DFT results

When manganese diffusion by exchange with a vacancy in tantalum disilicide in #180 (substitutional on the Ta site, paired with V_Ta) is calculated with RPBE on r²SCAN geometries, the magnetic moment of the manganese atom in the minimum-energy configuration is 0.0 Bohr magnetons.
When Co(0001) with adsorbed CCHCCHCO is calculated with optB88-vdW//rev-vdW-DF2 (remark: the same calculation in rev-vdW-DF2 missed its lab check), the formation energy E_f with respect to gaseous CH4, H2O and H2 is 6.29 eV.
We ran B2GP-PLYP-D3(BJ)//ωB97X-D3(BJ) on gaseous Co(CO)⁻ (triplet, anion of: carbonylcobalt) (remark: the singlet is spin-contaminated, so the true gap is probably about twice this) and found that its E_el(S = 0) − E_el(S = 1) is 0.96 eV.
We ran HISS on V_O near the interface of orthorhombic Hf0.5Zr0.5O2 with its (100) face on amorphous SiO2 (0.7 Å deep in the o-phase Hf0.5Zr0.5O2, relative to interface 1) (remark: one site in one model; the same calculation in HSE06 missed its lab check) and found that its ε(+2/+1) above the valence band of orthorhombic-phase Hf0.5Zr0.5O2 is 5.05 eV and its ε(+1/0) above the valence band of orthorhombic-phase Hf0.5Zr0.5O2 is 5.59 eV.
We ran r²SCAN+rVV10 on scandium-doped ZrO2 in the polar Pca2_1 phase, Sc on 6.25% of cation sites with compensating V_O on 1.56% of O sites ((001) film, ε_xx = ε_yy = +2%, single SQS cell (Zr30Sc2O63)) (remark: not checked against measurements) and found that its theoretical band gap (counting any defect levels) is 3.79 eV.
We ran PBE0-D3(BJ)//ωB97X-D3(BJ) on the gas-phase dissociative electron attachment e⁻ + ZnCl(OPh) → ZnCl⁻ + OPh (remark: not checked against measurements) and found that its 0 K thermochemical limit for the reaction is 0.69 eV.
When MeNH2 adsorbed on hydroxylated anatase TiO2(001), with 4.7 terminal OH per nm² (molecular adsorption, coverage 0.78 nm⁻²) is calculated with RPA+rSE@PBEsol//r²SCAN+rVV10 (remark: not checked against measurements; the real surface's reconstruction is left out; at best metastable, as a reacted form is lower in r2SCAN+rVV10), the energy of adsorption, negative when adsorption is favorable is -1.13 eV.
We ran r²SCAN on a defect pair of a carbon substitutional on oxygen and an yttrium substitutional on hafnium in monoclinic hafnium oxide in #14 (charge +3, at a 3-fold site of O, C1 symmetry, local vibrational mode: the 2nd highest of 2) (remark: its lab check passed, but had no case like this) and found that its Δω_harm (¹²C→¹³C at defect C) is -27.4 cm-1 and its harmonic isotopic shift on replacing ¹⁶O with ¹⁸O at a site 1.29 Å from the defect's C is -26.3 cm-1.
When an N dangling bond (backed by two Ga and one Al) near the interface of Si3N4 on the polar faces of Al0.25Ga0.75N (1.0 Å deep in Al0.25Ga0.75N, interface 2, N-face (000-1) Al0.25Ga0.75N/Si3N4) is calculated with HSE (remark: one site in one model; a metastable level; the defect moves or rebonds away from this site; a nearby site is lower; a lower state of another sort isn't counted; this method failed its lab check on Si and SiC), the defect level (0/-1) above E_V of a-Si3N4 is 0.59 eV and the thermodynamic transition level (0/-1), energy below the conduction band minimum of amorphous Si3N4 is 3.86 eV.
We ran r²SCAN+rVV10 on Si0.5Ge0.5(100)(2×1) with one H per dimer atom, after H-to-I exchange of 4.9 H/nm² (1.23 nm² slab cell) (remark: one random arrangement of the alloy) and found that its broken backbonds per supercell is 0.0.
When the elementary step CH2C(O)CHCHC(CC)CC* + O* → CH2C(O)CHCC(CC)CC* + OH* on Ru(10-11) is calculated with harmonic transition-state theory on RPBE//rev-vdW-DF2, the log₁₀(k_1/s⁻¹), forward step, per site with θ = 1 for each adsorbed reactant, T = 200 °C is -8.5, the log₁₀(k_1/s⁻¹), forward step, per site with θ = 1 for each adsorbed reactant, T = 300 °C is -4.6, the log₁₀(k_1/s⁻¹), forward step, per site with θ = 1 for each adsorbed reactant, T = 400 °C is -1.9 and the log10 of the backward rate constant in site⁻¹ s⁻¹ at 300 °C and unit coverages is 2.0.
When gaseous AlMe2(OEt)⁺ (doublet, cation of: ethoxodimethylaluminium) is calculated with ωB97X-D3(BJ), the shortest Al–C bond length (central atom to ligand) is 1.931 angstrom, the largest Al–C separation between centre and ligand is 2.201 angstrom, the aluminum–oxygen distance is 1.618 angstrom, the ∠C–Al–C is 105 degrees, the smallest C–Al–O bond angle is 110 degrees and the largest carbon–aluminum–oxygen bond angle is 145 degrees.